{"compound": "alpha-Zr", "space_group": "P63/mmc", "system": "(0001) surface, 12.8 Å film", "method": "optB88-vdW", "remark": "doubtful: it includes the strain energy of another functional's geometry", "surface energy [J/m²]": 1.83, "experimental value": "Zr (α (hcp), P63/mmc): mean surface energy = 1.9 J/m²"}
{"compound": "Al(001) surface", "system": "8.1 Å film", "method": "SevenNet-0 (machine-learned potential)", "surface energy [J/m²]": 0.70, "experimental value": "Al (fcc, Fm-3m): mean surface energy = 1.1 J/m²"}